First-principles data

r2SCAN+SOC predicts that a neutral B vacancy in BaLaPt8B2 in P6/mmm (36-atom cell, from the pure elements) (remark: doubtful: it includes the strain energy of another functional's geometry) has a formation energy of 0.96 eV.
DFT (LDA) gives a neutral Se vacancy defect (v$_{\mathrm{Se}}$) (next to 1 Sn and 2 Ti) in TiSn$_{2}$PtSe$_{8}$ in P2/m, monoclinic (supercell of 24 atoms) a density of states within about 0.4 eV of the Fermi level of 0.242 states/eV per atom.
r2SCAN+rVV10 predicts that Cs$_{2}$LiBi in Cmcm, orthorhombic has a calculated widest gap near the Fermi level of 0.997 eV and a calculated gap between filled and empty levels of 0.997 eV.
optPBE-vdW predicts that a neutral P vacancy (site 3 of 5) in InAl5P5Sb in Cm (36-atom cell, from the pure elements) has a formation energy of 4.04 eV.
DFT-HSE06 predicts that the (110) surface of Mg2NiAg in Fm-3m (6.7 Å film) has a density of states within about 0.2 eV of the Fermi level of 0.364 states/eV per atom.
PET-MAD-S 1.6 (machine-learned potential) gives a neutral Al antisite on the Sb site (Al$_{\mathrm{Sb}}$) (site 5 of 6) in Ga$_{6}$AlAsSb$_{6}$ in R3m, rhombohedral (supercell size: 42 atoms, reference: pure elements) a formation energy of 1.70 eV.
MGGAC predicts that HfTa2Nb2C5 in C2/m has a density of states within about 0.2 eV of the Fermi level of 0.294 states/eV per atom.
HISS predicts that a 2D sheet of BaBi$_{2}$O$_{4}$ in R$\bar{3}$m, rhombohedral (number of layers: 3) has a calculated smallest direct gap of 4.166 eV.
rVV10 gives a sheet of WMo3ReS10 in Cm (2 layers) a work function of 4.37 eV.
r2SCAN+D3(BJ) gives a neutral Se antisite on the Mo site (Se$_{\mathrm{Mo}}$) in NbMoS$_{2}$Se$_{2}$ in P$\bar{6}$m2, hexagonal (supercell of 24 atoms) a mean outward shift of the defect site's first shell of neighbours of 0.111 Å and a largest shift of a host atom of 0.167 Å.
MACE-MPA-0 (machine-learned potential) gives the (110) surface of MnAu$_{2}$Sn$_{6}$ in Immm, orthorhombic (film 11.1 angstroms in thickness) a surface energy of 0.43 J/m².
rev-vdW-DF2 gives the (010) surface of CuAl$_{2}$Se$_{3}$I in Cm, monoclinic (film 7.8 angstroms in thickness) (remark: doubtful: it includes the strain energy of another functional's geometry) a surface energy of 0.54 J/m².
DFT-HSE06 gives a substitutional Cd impurity at the Al site (Cd$_{\mathrm{Al}}$) in δ-lithium aluminate (substituted fraction x = 1/10) a substitution energy of 8.77 eV.
DFT (LDA) gives a substitutional Mg impurity at the Ge site (Mg$_{\mathrm{Ge}}$) in A15 Cr$_{3}$Ge (substituted fraction x = 1/8) a substitution energy of 2.58 eV.
MS1 predicts that a neutral Cu vacancy (site 4 of 4) in Cu3P in P63cm (24-atom cell) has a density of states within about 0.4 eV of the Fermi level of 0.172 states/eV per atom.
r2SCAN+SOC gives a neutral Pd vacancy defect (v$_{\mathrm{Pd}}$) in Hf$_{2}$MoPd in Fm$\bar{3}$m, cubic (supercell of 32 atoms) a density of states within about 0.4 eV of the Fermi level of 0.567 states/eV per atom.